HSE06-D3(BJ)//r²SCAN+rVV10 with a ωB97M-V cluster correction gives the reaction N-H* + BMe3 → N-BMe2* + CH4 (first ligand exchange) on (0001) surface of β-Si3N4 covered with NH2 (6.0 nm⁻²) and NH (6.0 nm⁻²) (simulation box cross-sectional area: 1.50 nm2) (remark: r2SCAN+rVV10 missed its lab check on barriers) an activation energy from the adsorbed state of 1.66 eV, a barrier height measured from the separated reactants of 0.77 eV, an Ea,rev (from adsorbed products) of 2.36 eV and an effective barrier with desorption included (largest climb from any state to a later one along the reaction path) of 1.66 eV.
RPBE//r²SCAN+rVV10 predicts that the reaction O-NbF4* + H2O → O-NbF3(OH)* + HF (co-reactant's ligand exchange; following O-H* + NbF5 → O-NbF4* + HF; the grafted Nb is bonded to one O and one OH of the surface) on α-cristobalite SiO2(101) with a single-silanol density of 4.9 nm⁻² (simulation box cross-sectional area: 1.63 nm2) (remark: r2SCAN+rVV10 missed its lab check on barriers) has an activation energy from the adsorbed state of 0.71 eV, a barrier height measured from the separated reactants of 0.26 eV, an Ea,rev (from adsorbed products) of 0.00 eV and an effective barrier with desorption included (largest climb from any state to a later one along the reaction path) of 0.95 eV.